According to ωB97X-D3(BJ), an intermediate in the gas-phase formation of Ti(CH3)Cl2I and AlClI2 from Ti(CH3)Cl3 and AlI3 via ligand exchange (on the singlet surface, new bonds made with the old ones still present) has a Al-Cl distance (bond that the reaction forms) of 2.21 Å and a Al-Cl Mayer bond order (bond that the reaction forms) of 0.78.
According to ωB97X-D3(BJ), the SiHCl2CH3 + Al(CH3)3 → SiHCl(CH3)2 + Al(CH3)2Cl ligand-exchange transition state in the gas phase (singlet-state reaction) has a Al-Cl distance (forming bond) of 2.26 Å and a Al-Cl Mayer bond order (forming bond) of 0.64.
At the ωB97X-D3(BJ) level, the post-reaction complex of the ligand exchange WH2Cl4 + AlH3 → WH3Cl3 + AlH2Cl in the gas phase (spin-zero state) shows a Al-Cl distance (bond that the reaction forms) of 2.09 Å and a Al-Cl Mayer bond order (bond that the reaction forms) of 1.18.
According to ωB97X-D3(BJ), the Ti(CH3)Cl3 + Al(C2H5)3 → Ti(C2H5)(CH3)Cl2 + Al(C2H5)2Cl ligand-exchange transition state in the gas phase (2-step reaction in the singlet state, step 1) has a Al-Cl distance (bond that the reaction forms) of 2.52 Å and a Al-Cl Mayer bond order (bond that the reaction forms) of 0.30.